First-principles data

Q: What does r2SCAN give for Si:Mn (Fd-3m, [Mn] = 3.9×10²⁰ cm⁻³, 0.781% of Si sites) (periodically repeated neutral dopants, lattice constants fixed at the undoped r2SCAN values, no SOC) (remark: not checked against measurements; the valence band edge is ill-defined)?
A: The calculated lowest majority-spin in-gap impurity band centre, E − E_VBM is 0.19 eV, the calculated lower edge of the lowest majority-spin in-gap impurity band relative to the VBM is 0.01 eV, the calculated maximum energy of the lowest majority-spin defect band in the gap above the valence band edge is 0.67 eV, the occupation of the lowest majority-spin impurity-derived band between the VBM and CBM is 91 %, the percentage of the lowest majority-spin impurity band in the gap residing on Mn is 32 % and the projection onto Mn's neighbours of the lowest-lying spin-majority in-gap impurity band is 26 %.

Task: estimate the r2SCAN on r2SCAN+rVV10 geometries result for Fe-substituted 2H-WS2 (P63/mmc, 4.17% of W replaced, N_Fe = 7.7×10²⁰ cm⁻³) (layered bulk, periodic neutral impurities, cell held at the host r2SCAN+rVV10 lattice, point group -6m2 at the dopant, SOC neglected) (remark: not checked against measurements; another form is close in energy, and other methods may prefer it; the valence band edge is ill-defined).
Answer: calculated lowest majority-spin in-gap impurity band centre, E − E_VBM 0.26 eV, calculated lower edge of the lowest majority-spin in-gap impurity band relative to the VBM 0.18 eV, calculated maximum energy of the lowest majority-spin defect band in the gap above the valence band edge 0.34 eV, occupation of the lowest majority-spin impurity-derived band between the VBM and CBM 0.0 %, percentage of the lowest majority-spin impurity band in the gap residing on Fe 9 % and projection onto Fe's neighbours of the lowest-lying spin-majority in-gap impurity band 16 %